[transition-state theory on rev-vdW-DF2//r2SCAN+rVV10] dried amorphous SiO2, with strained, exposed Si and 1.4 free OH per nm², reaction Ge2H6 → GeH2(GeH3)* + H* (opening one of the surface's Si-O bonds), 1.45 nm² cell, gas at 10 Pa (remark: this method missed its lab check on sticking probabilities; one patch of a glass that a learned potential made; the slab has a lower form): Arrhenius E_a of the reaction from the adsorbed state at 250 °C = 0.60 eV, decadic logarithm of the rate coefficient in s⁻¹ for reaction out of the adsorbed state at 250 °C = 5.4, decadic logarithm of the reverse reaction rate constant, k in s⁻¹, at 250 °C = 2.1, log10 of the forward rate per site in s⁻¹ at 250 °C, ignoring the reverse reaction = -2.8